Computed values

With r2SCAN+rVV10, we obtain for tetragonal C$_{24}$H$_{28}$LiN$_{8}$S$_{4}$Sm (I-4, no. 82) (remark: 4f levels left out) a calculated minimum vertical gap between the valence and conduction bands of 2.62 eV.
Calculations on monoclinic rubidium potassium thallium bromide Rb$_{2}$KTlBr$_{4}$ (P2/m, no. 10) with r2SCAN+rVV10 yield a conduction-band density-of-states effective mass of 0.70 m0, an effective conduction band density of states (300 K) of 1.5e+19 per cm³, an energy separation to the next conduction band of 0.76 eV, a m$_{h}$* of 3.7 m0, a density of states effective mass of holes of 6.8 m0 and a valence-band effective DOS at 300 K of 4.5e+20 per cm³.
With r2SCAN meta-GGA, we obtain for trigonal potassium sodium thorium fluoride KNaThF$_{6}$ (P-3, no. 147) a bulk modulus B$_{0}$ of 46 GPa.
Calculations on C15 ThIr$_{2}$ with r2SCAN meta-GGA yield an interband contribution to ε$_{2}$ at 3 eV of 21 and an interband contribution to ε$_{2}$ at 5 eV of 12.
Calculations on tetragonal intermetallic MoBe$_{12}$ (I4/mmm, no. 139) with r2SCAN meta-GGA yield a Re(ε) at 633 nm of -3.8 and an absorptive part ε$_{2}$ of the complex permittivity for 633 nm light of 14.
Calculations on Zr10Bi7 (P-31m) with r2SCAN meta-GGA yield an average volume per atom of 23.8 Å³/atom.
Calculations on Sc2NiAu (Fm-3m) with r2SCAN meta-GGA yield a Re(ε) at 633 nm of 0.05 and an absorptive part ε$_{2}$ of the complex permittivity for 633 nm light of 8.6.
Calculations on monoclinic KC$_{6}$HO$_{4}$Cl$_{2}$·2H$_{2}$O (P2$_{1}$/c, no. 14) with r2SCAN+rVV10 shifted to the HSE06 gap yield a calculated onset–gap separation (E$_{onset}$ − E$_{gap}$) of 0.01 eV, an E$_{onset}$ (direct absorption, α = 10/μm) of 2.27 eV, a direct optical absorption coefficient α at λ = 589 nm of 0.00 per μm and an ideal solar cell efficiency for a 0.5 μm thick absorber with direct absorption only of 16.7 %.
Calculations on tetragonal intermetallic SrAu$_{4}$Al$_{2}$ (I4/mmm, no. 139) with r2SCAN meta-GGA yield a reflectance at 450 nm of 62 %, a reflectance at 550 nm of 65 %, a reflectance at 633 nm of 66 % and a reflectance at 650 nm of 66 %.
Calculations on K3ScNp2Te6 (C2/m) with r2SCAN+rVV10 yield a formation energy of -1.44 eV per atom.
With r2SCAN meta-GGA, we obtain for tetragonal intermetallic ScHfZn$_{2}$ (P4/mmm, no. 123) a ⟨V$_{Bader}$⟩(Sc) of 12.0 Å^3, a ⟨V$_{Bader}$⟩(Hf) of 17.2 Å^3 and a ⟨V$_{Bader}$⟩(Zn) of 21.4 Å^3.
Calculations on monoclinic Li$_{4}$Ni$_{3}$Mn$_{3}$Te$_{2}$O$_{16}$ (Cm, no. 8) with r2SCAN+U yield a magnetic moment of 0.18 μB/atom.